First-principles data

Formula & System & Functional & Remark & Result \\
\hline
surface reaction TaBr$_5$* + SiCl$_3$* ⟶ TaBr$_4$* + SiBrCl$_3$* on the Si-terminated TaSi$_2$(10$\bar{1}$2) slab & - & harmonic transition-state theory on r²SCAN+rVV10//rev-vdW-DF2 & the same calculation in rev-vdW-DF2 missed its lab check on barriers; the surface itself rearranges; the barrier may be far too high, as the path may not begin at the reactant's lowest pose; only an estimate, as no saddle converged & log10(k$_f$/s⁻¹) at 200 °C, per site at unit coverages 3.9; log10(k$_f$/s⁻¹) at 300 °C, per site at unit coverages 5.5; log10(k$_f$/s⁻¹) at 400 °C, per site at unit coverages 6.6; log10 of the backward rate constant in site⁻¹ s⁻¹ at 300 °C and unit coverages 7.3 \\
reaction Al(CH3CH(CH2)CH3)2(Me-amd)* → Al(CH3CH(CH2)CH3)(Me-amd)* + CH3CH(CH2)CH3* on Al-terminated θ-CuAl2(001) & Me-amd: N,N'-dimethylacetamidinate & harmonic transition-state theory on r²SCAN+rVV10//rev-vdW-DF2 & the same calculation in rev-vdW-DF2 missed its lab check on barriers & log10(k$_1$/s⁻¹), forward step, T = 200 °C 4.6; log10(k$_1$/s⁻¹), forward step, T = 300 °C 5.9; log10(k$_1$/s⁻¹), forward step, T = 400 °C 6.8; log10 of the backward rate constant in site⁻¹ s⁻¹ at 300 °C and unit coverages 2.8; log10 of the probability of reaction per surface impingement from the gas at 300 °C 0.0 \\
the reaction MoO2Cl2* + Si* → MoO2Cl* + SiCl* on Mo/Si-terminated tetragonal MoSi2(110) & - & harmonic transition-state theory on rev-vdW-DF2 & this method missed its lab check on barriers & log10(k$_f$/s⁻¹) at 200 °C, per site at unit coverages 4.2; log10(k$_f$/s⁻¹) at 300 °C, per site at unit coverages 5.8; log10(k$_f$/s⁻¹) at 400 °C, per site at unit coverages 7.0; log10 of the backward rate constant in site⁻¹ s⁻¹ at 300 °C and unit coverages 8.6 \\
the reaction AlH3I* → AlH2I* + H* on Al-terminated Al3Ta(110) & - & harmonic transition-state theory on optB88-vdW//rev-vdW-DF2 & the same calculation in rev-vdW-DF2 missed its lab check on barriers & log10(k$_1$/s⁻¹), forward step, T = 200 °C 11.0; log10(k$_1$/s⁻¹), forward step, T = 300 °C 11.4; log10(k$_1$/s⁻¹), forward step, T = 400 °C 11.7; log10 of the backward rate constant in site⁻¹ s⁻¹ at 300 °C and unit coverages 12.7 \\
the reaction NH3* + I* → NH2* + HI* on Al-terminated γ-TiAl(110) & - & harmonic transition-state theory on RPBE//rev-vdW-DF2 & a lower minimum lies just before the saddle; only an estimate, as no saddle converged & log10(k$_f$/s⁻¹) at 200 °C, per site at unit coverages -2.4; log10(k$_f$/s⁻¹) at 300 °C, per site at unit coverages 0.4; log10(k$_f$/s⁻¹) at 400 °C, per site at unit coverages 2.4 \\
dissociation of adsorbed CH$_2$NCH into adsorbed CH$_2$N and adsorbed CH on the Ru/Si-terminated (110) surface of CsCl-type RuSi & - & harmonic transition-state theory on optB88-vdW//rev-vdW-DF2 & the same calculation in rev-vdW-DF2 missed its lab check on barriers & log10(k$_1$/s⁻¹), forward step, T = 200 °C 2.2; log10(k$_1$/s⁻¹), forward step, T = 300 °C 4.0; log10(k$_1$/s⁻¹), forward step, T = 400 °C 5.3; log10 of the backward rate constant in site⁻¹ s⁻¹ at 300 °C and unit coverages 0.1 \\
the reaction MoF2* → MoF* + F* on Mo(111) & - & harmonic transition-state theory on optB88-vdW//rev-vdW-DF2 & the same calculation in rev-vdW-DF2 missed its lab check on barriers & log10(k$_1$/s⁻¹), forward step, T = 200 °C 10.0; log10(k$_1$/s⁻¹), forward step, T = 300 °C 10.5; log10(k$_1$/s⁻¹), forward step, T = 400 °C 10.9; log10 of the backward rate constant in site⁻¹ s⁻¹ at 300 °C and unit coverages 10.8 \\
RhH(PF$_3$)$_4$(a) → Rh(PF$_3$)$_4$(a) + H(a) on RhAl(110)-Al/Rh & - & harmonic transition-state theory on r²SCAN+rVV10//rev-vdW-DF2 & the same calculation in rev-vdW-DF2 missed its lab check on barriers; further bonds break past the saddle & log10(k$_1$/s⁻¹), forward step, T = 200 °C 12.5; log10(k$_1$/s⁻¹), forward step, T = 300 °C 12.5; log10(k$_1$/s⁻¹), forward step, T = 400 °C 12.5; log10 of the backward rate constant in site⁻¹ s⁻¹ at 300 °C and unit coverages -2.2; log10 of the probability of reaction per surface impingement from the gas at 300 °C -0.1 \\